{"formula": "m-hafnium oxide", "case": "Ta interstitial (Ta_{i}), net spin 1 μB at charge 0 and 0 μB at charge -1", "xc": "HISS", "remark": "such values missed their lab check", "vertical emission energy if radiative (electron capture at charge 0) [eV]": 0.13, "vertical photoionization energy (electron release from charge -1) [eV]": 1.43}
{"formula": "low quartz (silica)", "case": "Ag interstitial (Ag_{i}), net spin 1 μB at charge 0 and 0 μB at charge -1, in a metastable form at charge 0", "xc": "HSE", "remark": "one charge is never the lowest (negative U); such energies were too low in their lab check", "vertical emission energy if radiative (electron capture at charge 0) [eV]": 2.73, "vertical photoionization energy (electron release from charge -1) [eV]": 5.00, "vertical emission energy if radiative (hole capture at charge -1) [eV]": 2.82, "vertical photoionization energy (hole release from charge 0) [eV]": 5.09}
{"formula": "diamond cubic silicon", "case": "H–C complex (H_{i}–C_{Si}), net spin 1 μB at charge 0 and 0 μB at charge -1", "xc": "r²SCAN", "remark": "one charge would lose its carrier to a band; such energies were too low in their lab check", "vertical emission energy if radiative (hole capture at charge -1) [eV]": 0.75}
{"formula": "wurtzite gallium nitride", "sg": "P6_3mc", "case": "Ru dopant on a Ga site (Ru_{Ga}), net spin 1 μB at charge +2 and 0 μB at charge +1", "xc": "HSE", "remark": "such energies were too low in their lab check", "vertical emission energy if radiative (electron capture at charge +2) [eV]": 2.26, "vertical photoionization energy (electron release from charge +1) [eV]": 3.21, "vertical photoionization energy (hole release from charge +2) [eV]": 0.96}
{"formula": "IGZO (InGaZnO4)", "sg": "P2/m", "case": "zinc–oxygen divacancy (V_{Zn}–V_{O}), with its cations ordered, on the O site with 2 Ga + 2 Zn neighbours at a mean 1.99 Å, net spin 1 μB at charge +1 and 0 μB at charge 0", "xc": "HSE", "remark": "one charge is never the lowest (negative U); such energies were too low in their lab check", "vertical emission energy if radiative (electron capture at charge +1) [eV]": 1.37, "vertical photoionization energy (hole release from charge +1) [eV]": 1.65}
{"formula": "β-Si3N4", "sg": "P63/m", "case": "As on N's site, on the N site with 3 Si neighbours at a mean 1.74 Å, net spin 1 μB at charge +1 and 0 μB at charge 0, in a metastable form at charge +1", "xc": "HISS", "remark": "one charge is never the lowest (negative U); such values missed their lab check", "vertical emission energy if radiative (electron capture at charge +1) [eV]": 3.81, "vertical photoionization energy (electron release from charge 0) [eV]": 6.42, "vertical emission energy if radiative (hole capture at charge 0) [eV]": 0.20, "vertical photoionization energy (hole release from charge +1) [eV]": 2.82}
{"formula": "diamond-cubic germanium", "case": "Sb–vacancy pair (E center) (V_{Ge}–Sb_{Ge}), net spin 2 μB at charge -1 and 1 μB at charge -2", "xc": "DD-r²SCAN", "remark": "the spin is unsure; depends on the cell's size; such values missed their lab check", "vertical emission energy if radiative (electron capture at charge -1) [eV]": 0.30, "vertical photoionization energy (electron release from charge -2) [eV]": 0.40, "vertical emission energy if radiative (hole capture at charge -2) [eV]": 0.31, "vertical photoionization energy (hole release from charge -1) [eV]": 0.40}
{"formula": "4H-SiC", "sg": "P63mc", "case": "Co on Si's site, on the hexagonal site of Si, net spin 3 μB at charge 0 and 4 μB at charge -1, in a metastable form at charge 0", "xc": "HSE", "remark": "the spin is unsure; such energies were too low in their lab check", "vertical emission energy if radiative (electron capture at charge 0) [eV]": 2.00, "vertical photoionization energy (electron release from charge -1) [eV]": 2.56, "vertical emission energy if radiative (hole capture at charge -1) [eV]": 0.58, "vertical photoionization energy (hole release from charge 0) [eV]": 1.14}